DFT results

the ThRuSi3 (100) surface (space group I4mm) was studied in r2SCAN meta-GGA, where its γ_surf equals 1.5 J/m2.

Within r2SCAN meta-GGA, the CuAlTeS (20-1) surface (space group Cc) is found to have a γ_surf of 0.5 J/m2.

Within r2SCAN meta-GGA, the Ti7Ni3 (110) surface (space group P4/mmm) (no spin) is found to have a γ_surf of 2.0 J/m2.

Within r2SCAN meta-GGA, the ScGeTe4 (043) surface (space group Cmc2_1) is found to have a γ_surf of 0.1 J/m2.